First-principles data

At the SevenNet-l3i5 (machine-learned potential) level, MgHgZnCdTe4 [Cm] (-1% biaxial strain in the (010) plane) (remark: without LO-TO splitting) shows an ω_max(Γ) of 228 1/cm.
According to SevenNet-0+D3(BJ) (machine-learned potential), trigonal HfO9Pb3Zr2 [P3m1, trigonal] has a mean atomic volume of 14.8 Å³/atom.
According to r²SCAN, tetragonal ordered Cd0.8Zn0.2Se [I-4m2, tetragonal] has an electron effective mass of 0.10 m0.
At the HSE level, Sr2HfO4 [Pbam] (+3% biaxial strain in the (001) plane) shows a theoretical minimum direct energy gap of 4.988 eV, a ΔE vs. the undeformed cell of 19.66 meV per atom and an average in-plane stress (tensile positive) of 6.722 GPa.
At the PBEsol+D3(BJ) level, rhombohedral P (phosphorus) [R-3m, rhombohedral] shows a lowest zone-centre optic mode frequency (negative when imaginary) of 60.03 1/cm.
According to HSE, TiCr5 [C2/m] (-2.4% biaxial strain in the (010) plane) has a mean atomic volume of 11.6 Å³/atom.
At the r2SCAN+D3(BJ) level, orthorhombic Ca2O3V [Immm, orthorhombic] (uniaxial strain ε = +0.8% along [010]) shows a total magnetic moment per atom of 0.00 μB per atom.
According to r2SCAN+D3(BJ), In4Se3S [R3m] (at 0.5 GPa) has a dilatation ΔV/V of -1.828 %.
At the HSE06+BSE level, cubic ILi6O5P [F-43m, cubic] shows an electron–hole binding energy of the lowest direct excitonic state of 0.723 eV, a photon energy of the first optically allowed exciton resonance of 6.230 eV and a n_BSE(589 nm) of 1.856.
At the r2SCAN+D3(BJ) level, orthorhombic Al2O8PSb [Cmmm, orthorhombic] shows a static relative permittivity of 11.4.
At the GGA-PBEsol level, zinc metasilicate ilmenite (at a pressure of 10 GPa) shows a static relative permittivity of 11.5.
At the r2SCAN+SOC level, tetragonal PdSi3Ti4 [P4/mmm, tetragonal] shows a mean atomic volume of 14.5 Å³/atom.
According to LAK, Cu4In3AuSn4 [I-42m] (remark: doubtful: it includes the strain energy of another functional's geometry) has an E_form of 0.07 eV/atom.
At the MACE-MPA-0 (machine-learned potential) level, tetragonal ordered VNi2Al1.5Ga1.5 [I4/mmm, tetragonal] shows a lowest zone-centre optic mode frequency (negative when imaginary) of 78.51 1/cm.
At the LDA level, tetragonal LaPb3Rh [I4mm, tetragonal] shows a DOS within ~0.2 eV of EF of 0.381 states/eV per atom.
According to GGA-PBEsol, rhombohedral ordered In0.2Al0.8As0.2Sb0.8 [R3m, rhombohedral] has a mean atomic volume of 28.9 Å³/atom.